DFT results

CaF2-type cobalt disilicide (+1.5% [001] uniaxial strain, lateral dimensions fixed) was studied in GFN1-xTB (tight binding), where its energy relative to the unstrained cell equals 2.071 meV/atom and its uniaxial stress, positive in tension equals 3.041 GPa.
Within GFN1-xTB (tight binding), zinc-blende GaAs (space group F-43m) (+4.5% biaxial strain in the (001) plane, other dimensions held) is found to have an energy relative to the unstrained cell of 33.59 meV/atom and a mean in-plane stress, positive in tension of 4.520 GPa.
GaBPSb (space group P3m1) (-4.5% uniaxial strain along [0001]) was studied in MACE-MPA-0 (machine-learned potential), where its energy relative to the unstrained cell equals 17.73 meV/atom and its uniaxial stress, positive in tension equals -6.292 GPa.
face-centered cubic platinum (+4.5% [110] uniaxial strain, lateral dimensions fixed) was studied in MACE-MPA-0 (machine-learned potential), where its energy relative to the unstrained cell equals 27.18 meV/atom and its uniaxial stress, positive in tension equals 11.51 GPa.